DFT results

We ran PBEsol ΔSCF on r2SCAN+rVV10 geometries on a C atom (bonded to 2 H and 2 C; one of 2 alike) of intact adsorbed (benzene)(1,3-cyclohexadiene)ruthenium on clean W(110) (coverage 0.88 per nm²) (remark: not checked against measurements; partly dissociated, with a bond stretched by over 18%) and found that its core-level C 1s binding-energy shift (relative to C bonded to 2 H and 2 C in gaseous Ru(C6H6)(chd), after adding the adsorbate-free surface's work function) is 0.14 eV.
When a C atom (bonded to 3 H and C; one of 3 alike) of intact adsorbed GaEt3 on clean Ge(100)-p(2×2) with buckled dimers (coverage 0.78 per nm²) is calculated with r2SCAN ΔSCF on r2SCAN+rVV10 geometries (remark: not checked against measurements; at best metastable, as a reacted form is lower), the core-level C 1s binding-energy shift (relative to C bonded to 3 H and C in gaseous GaEt3) is -1.40 eV, the initial-state part of the C 1s shift (relative to C bonded to 3 H and C in gaseous GaEt3) is 0.29 eV and the final-state (screening) part of the C 1s shift (relative to C bonded to 3 H and C in gaseous GaEt3) is -1.69 eV.
When a C atom (in C4H10BO2; bonded to 2 H, O and C; one of 2 alike) of the adsorbed product of the step O-H* + B(OEt)3 → O-B(OEt)2* + EtOH on α-cristobalite SiO2(101) with 4.9 single silanols per nm² (coverage 0.61 per nm²) is calculated with PBEsol ΔSCF on r2SCAN+rVV10 geometries (remark: not checked against measurements; the product may have lower forms), the core-level C 1s binding-energy shift (relative to C bonded to 2 H, O and C in gaseous B(OEt)3) is -0.13 eV.
When a C atom (bonded to H and 2 C) of intact adsorbed HfCp(NMe2)3 on clean Ir(111) (coverage 0.98 per nm²) is calculated with RPBE ΔSCF on r2SCAN+rVV10 geometries (remark: not checked against measurements; partly dissociated, with a bond stretched by over 18%), the core-level C 1s binding-energy shift (relative to C bonded to H, 2 C and Hf in gaseous HfCp(NMe2)3, after adding the adsorbate-free surface's work function) is -0.70 eV.
We ran HSE06 ΔSCF on r2SCAN+rVV10 geometries on a C atom (in C5H7O2; bonded to H and 2 C) of reacted acetylacetone (enol) (split into C5H7O2 (on Zn) and H (on O)) on bare wurtzite ZnO(10-10) (coverage 0.75 per nm²) (remark: not checked against measurements; other products may be lower) and found that its core-level C 1s binding-energy shift (relative to C bonded to H and 2 C in gaseous Hacac) is -0.71 eV.
We ran HSE06 ΔSCF on r2SCAN+rVV10 geometries on a C atom (in C4H13N2Si; bonded to 3 H and N; one of 4 alike) of the adsorbed product of the step O-H* + SiH(NMe2)3 → O-SiH(NMe2)2* + HNMe2 on hydroxylated α-Al2O3(0001), with 15.3 bridging OH per nm² (coverage 0.73 per nm²) (remark: not checked against measurements; the product may have lower forms) and found that its core-level C 1s binding-energy shift (relative to C bonded to 3 H and N in gaseous SiH(NMe2)3) is -0.89 eV.
We ran PBEsol ΔSCF on r2SCAN+rVV10 geometries on a C atom (in a molecule with no bond to the surface; bonded to 3 H and O) of intact adsorbed MeOH on amorphous Si3N4 surface with 4.3 NH2 and 4.3 NH groups per nm² (coverage 0.86 per nm²) (remark: not checked against measurements; one small patch, and a learned potential made the glass; the surface is metastable, as it has a lower form) and found that its core-level C 1s binding-energy shift (relative to C bonded to 3 H and O in gaseous MeOH) is -1.96 eV.
We ran HSE06 ΔSCF on r2SCAN+rVV10 geometries on a C atom (bonded to 3 H and Ga; C-Ga 1.98 Å) of intact adsorbed GaMe3 on monoclinic ZrO2(-111) hydroxylated to 4.5 bridged OH groups/nm² (coverage 0.75 per nm²) (remark: not checked against measurements; a bond of the surface opens) and found that its core-level C 1s binding-energy shift (relative to C bonded to 3 H and Ga in gaseous GaMe3) is -1.72 eV.